According to r2SCAN, Ca2NF (space group R3m) has an E_above_hull of 79 meV/atom, a cohesive energy per atom of 4.64 eV per atom and a theoretical density of 3.01 g/cm3.

At the r2SCAN level, NdCo2In (space group Pmma) shows a plasma frequency of 2.85 eV, an rms electron group velocity at EF of 3.24 ×10⁵ m/s, a product of resistivity and mean free path of 23.1 ×10⁻¹⁶ Ω m², a minimum plasma energy ħω_p of 2.36 eV, a maximum plasma frequency of 3.61 eV and a ρ × λ (best axis) of 15.7 ×10⁻¹⁶ Ω m².

According to r2SCAN, Nb2W3Mo (space group Cmmm) has an ε2^inter(3 eV) of 21 and an ε2^inter(5 eV) of 26.

According to r2SCAN, IrO3 (space group P6_322) (remark: metallic, and in good metals electrons carry most of the heat) has a K/μ of 1.64, a longitudinal speed of sound of 6.10 km/s, a transverse elastic wave velocity vt of 3.54 km/s, an average elastic wave velocity vm of 3.93 km/s, a T_Debye of 535 K and a minimum lattice thermal conductivity of 1.5 W/m·K.

According to r2SCAN, GdAl3C3 (space group P6_3/mmc) has a second-order elastic constant C11 of 352 GPa, a second-order elastic constant C12 of 81.8 GPa, a second-order elastic constant C13 of 70.2 GPa, a second-order elastic constant C33 of 332 GPa and a second-order elastic constant C44 of 150 GPa.

According to r2SCAN, Tl3Fe2S4 (space group Pnma) has a shortest Fe–S distance of 2.26 Å and a shortest Tl–S distance of 3.05 Å.

According to r2SCAN, BaRhZn2 (space group R3m) has a zz component of the Ba electric-field-gradient tensor in its principal axis system of -14.9 ×10²¹ V/m², an asymmetry parameter of the electric field gradient at Ba of 0.00, a Ba quadrupolar coupling magnitude of 85.2 MHz, a highest ν_NQR(Ba) of 42.6 MHz, a zz component of the Rh electric-field-gradient tensor in its principal axis system of 6.47 ×10²¹ V/m² and an asymmetry parameter of the electric field gradient at Rh of 0.00.

According to r2SCAN, Ag4Zn3Al (space group I4/mmm) has a shortest Ag–Zn distance of 2.76 Å and a shortest Ag–Al distance of 2.77 Å.